At the rev-vdW-DF2 level, the reaction Ru(CH2CHCHCH2)(PhEt)* → Ru(cyclo[C(CHCH3)CHCHCHCHCH])(CH2CHCHCH2)* + H* on Ru(0001) precovered with 7.5 NH per nm² (1.59 nm² cell, PhEt: ethylbenzene) (remark: this method missed its lab check on clean surfaces' barriers; the layer has a lower arrangement that the search missed) shows a transition-state energy referenced to the vapour-phase reactant of -1.06 eV and a ΔETS relative to the clean surface (gas-phase reference for both) of 1.87 eV.